Q: What does r2SCAN on HSE06 geometries give for Al on Hf's site next to interstitial Li in monoclinic HfO2 (P21/c) (charge +1, spin 1/2, about C1 symmetry, nucleus: O with 1 Al at 1.90 Å, 1 Li at 1.92 Å, 1 O at 2.17 Å and 2 Hf at 2.20 to 2.74 Å, with the most spin) (remark: in a test radical the isotropic part was over 25% off the all-electron value)?
A: The isotropic part of the ¹⁷O hyperfine tensor is -82.1 MHz and the ¹⁷O dipolar hyperfine coupling T (A∥ = a_iso + 2T) is -79.5 MHz.

Q: What does r2SCAN give for Zr_i in amorphous Ti35Al15N50 (inserted into the largest voids, then relaxed, average over sites) (remark: a learned potential made the glass)?
A: The Zr Bader charge in the transition state for the lowest-barrier migration hop is 1.83 e, the Bader volume of Zr at the saddle point of the lowest-barrier hop is 13.6 Å3, the magnetic moment on Zr at the transition state for the lowest-energy-barrier hop is 0.1 μB and the nearest-neighbor distance of Zr at the saddle point of the lowest-barrier hop is 2.11 Å.

Task: estimate the r2SCAN result for an O atom (bonded to 2 In and 2 Zn; 3.05 Å from the defect) at an O vacancy (charge 0; the missing O was bonded to 3 In and 1 Zn; nearest metals In at 1.8 Å, Zn at 2.1 Å, In at 2.3 Å, In at 2.3 Å and Ga at 3.3 Å) in In-Ga-Zn oxide (amorphous, 2:1:1 metal atomic ratio) (remark: such values missed their lab check; a learned potential made the glass; the sign means little, as η is near 1).
Answer: ¹⁷O QCC (C_Q) -2.19 MHz and η (EFG) 0.98

Task: estimate the one-shot HSE06 on r2SCAN+rVV10 orbitals and geometries result for a free-standing (10-10) film of 4 cation layers cut from hexagonal (P-3m1) La2O3 (indexed using lattice parameters 3.9, 3.9 and 6.1 Å, 2×1 simulation cell, 5 H2O per 48 Å² added to each of the two surfaces) (remark: not checked against measurements).
Answer: ΔE vs. bulk hexagonal (P-3m1) plus isolated H2O at 0 K -333.4 meV per cation

Task: estimate the DLPNO-CCSD(T)/CBS//B3LYP-D4 plus ωB97M-V/SMD solvation result for the aqueous cleavage of the Si-C bond of SiF3-CH2F (a cluster model of a low-k film, as made or after a plasma) by HF2⁻ (3 further explicit waters, etchant at 1 mol/L, associative path) (remark: this method missed its lab check; the change with temperature is unreliable).
Answer: log10 of the Eyring rate constant per bond (s⁻¹) at 80 °C and 1 M etchant -2.8

Q: What does HSE06 give for In_Hf point defect close to the interface of amorphous HfO2 on amorphous In3GaZn2O8 (z = 2.1 Å into a-HfO2 (z = 0 at interface 1), bonding neighbors: 8 O) (remark: one site in one model; a metastable level; involves a charge at which the stack's own anions bond to each other; this method missed its lab check; includes rebonding)?
A: The configuration coordinate displacement ΔQ for the +1/0 transition is 11.6 amu^½ Å.

Q: What does RPBE//rev-vdW-DF2 give for the reaction acac* → CH3C(O)CHC(CH2)O* + H* on Al/Cu-terminated θ-CuAl2(101) (acac: acetylacetonate) (remark: not checked against measurements)?
A: The reaction energy with each species adsorbed separately is 0.54 eV.

Q: What does harmonic transition-state theory on optB88-vdW//rev-vdW-DF2 give for the surface reaction cyclo[CCHCHCHCHCH](a) → CHCHCHCHCHC(a) on the Co(0001) facet (remark: the same calculation in rev-vdW-DF2 missed its lab check on barriers)?
A: The log10 k_fwd (s⁻¹) at 200 °C is 5.3, the log10 k_fwd (s⁻¹) at 300 °C is 6.6, the log10 k_fwd (s⁻¹) at 400 °C is 7.5 and the log10 of the reverse rate constant in s⁻¹ at 300 °C is 6.7.

Task: estimate the harmonic transition-state theory on RPBE//rev-vdW-DF2 result for CHCHCCHCCH* + O* → CHCHCCHCC* + OH* on Ir(100).
Answer: log10 k_fwd (s⁻¹ per site, unit coverages) at 200 °C 1.7, log10 k_fwd (s⁻¹ per site, unit coverages) at 300 °C 3.7, log10 k_fwd (s⁻¹ per site, unit coverages) at 400 °C 5.1 and log10 of the reverse rate constant in s⁻¹ at 300 °C, per site at unit coverages 4.9

Q: What does r2SCAN-D4/SMD//B3LYP-D4 give for the Si-O bond-breaking step in wet etching of low-k OSG (modeled by the Si(CH3)(OH)2-OSiH3 cluster) by H3PO4 plus H3O⁺ in water (3 more waters included explicitly, 1 mol dm⁻³ etchant with its components already associated, proceeds associatively) (remark: this method missed its lab check; the change with temperature is unreliable)?
A: The log10(k_Eyring/s⁻¹) per bond at 80 °C with 1 mol/L pre-associated etchant is -0.3 and the log10(k_Eyring/s⁻¹) per bond at 160 °C with 1 mol/L pre-associated etchant is 0.0.

Q: What does rev-vdW-DF2//r2SCAN+rVV10 give for the reaction N(g) → N(surface) on initially bare Ru(10-10), after adsorbing 13.1 N per nm² (0.92 nm² cell) (remark: r2SCAN+rVV10 missed its lab check; a rebuilt layer, which a real surface needn't reach; r2SCAN+rVV10's magnetism here may be an artefact)?
A: The average reaction energy from zero to this coverage is -5.48 eV.

Q: What does r2SCAN+rVV10 give for the etch step F2(g) → 2 F (near the surface, with no covalent bond to it), with none of the surface's bonds parted (the first reaction of F2 near the Ge-Ge dimer bond of (*Ge)2(*GeBr)GeBr) on bromine-passivated Ge(100)-2×1 surface with one bromine atom on each dimer atom (1.28 nm² supercell) (remark: its k-points omit Γ, so the gap may be too wide)?
A: The slab HOMO energy vs. vacuum before the reaction step is -6.04 eV and the E_LUMO (slab, before reaction, vs. vacuum) is -4.78 eV.

Q: What does transition-state theory on r2SCAN+rVV10 give for the reaction N-SiH2Cl* + H → N-SiH2* + HCl (ligand's removal by a hydrogen atom; following N-H* + SiH2Cl2 → N-SiH2Cl* + HCl; the grafted Si is bonded to one NH of the surface) on β-Si3N4(0001) with 6.0 NH2 and 6.0 NH per nm² (1.50 nm² cell) (remark: not checked against measurements; a lower path may exist)?
A: The log10(rate/s⁻¹) per free site from the gas at 1 Torr, 100 °C is -2.2, the log10(rate/s⁻¹) per free site from the gas at 1 Torr, 200 °C is -0.6, the log10(rate/s⁻¹) per free site from the gas at 1 Torr, 300 °C is 0.5, the log10(rate/s⁻¹) per free site from the gas at 1 Torr, 400 °C is 1.2, the log10 k (s⁻¹) for barrier crossing from the adsorbed state, 100 °C is 3.3 and the log10 k (s⁻¹) for barrier crossing from the adsorbed state, 200 °C is 5.3.

Q: What does LAK on r2SCAN geometries give for an O atom (bonded to 2 In and 1 Ga; 2.59 Å from the defect) at interstitial H (charge -1; as H on metal; nearest metals In at 1.8 Å, In at 2.2 Å, Ga at 3.0 Å, Zn at 3.6 Å and In at 3.7 Å) in In-Ga-Zn oxide (amorphous, 3:2:1 metal atomic ratio) (remark: such values missed their lab check; a learned potential made the glass; usually not the lowest form at this charge; includes a lasting rearrangement of the glass)?
A: The ¹⁷O QCC (C_Q) is 5.47 MHz.

Q: What does r2SCAN give for Nb_{Zn} in zinc-blende ZnSe (remark: the spin is unsure)?
A: The number of singly occupied orbitals in the +3 charge state is 0.0, the number of singly occupied orbitals in the +2 charge state is 1, the number of singly occupied orbitals in the +1 charge state is 2, the number of singly occupied orbitals in the 0 charge state is 3, the μ_Nb in the PAW sphere at defect charge state q = +2 is 0.76 μB and the μ_Nb in the PAW sphere at defect charge state q = +1 is 1.45 μB.

Task: estimate the rev-vdW-DF2 result for the reaction Rh(cod)(Cp)* → Rh(cyclo[CH2CH2CHCHCH2CHCHCH])(Cp)* + H* on Rh(211) precovered with 1.1 (Cp) per nm² (1.78 nm² cell, cod: 1,5-cyclooctadiene) (remark: this method missed its lab check on clean surfaces' barriers).
Answer: transition-state energy referenced to the vapour-phase reactant -1.97 eV and transition-state energy relative to that on the clean surface, both referenced to the gas phase 0.76 eV